According to r2SCAN with spin–orbit coupling, hole carriers in rhombohedral bismuth telluride (remark: The undoped crystal's own electrons and holes change the coefficient by 10 μV/K or more up to 10¹⁹ per cm³ at 300 K, up to 10²⁰ at 600 K and up to 10²⁰ at 900 K, and the second set's often at heavier doping and lower temperature too. Those values hang on the gap, and on giving electrons and holes the same relaxation time. r2SCAN usually makes a gap too narrow. HSE06 gives these bands a gap of 0.09 eV) has a Seebeck coefficient at 900 K (doping 1e+18 per cm³) of 15 μV/K.

At the DFT-r2SCAN level, La3Pt2Ag2Ge4 [Immm] shows a field gradient Vzz (Pt) of 32.7 ×10²¹ V/m² and a field gradient's asymmetry (Pt) of 0.14.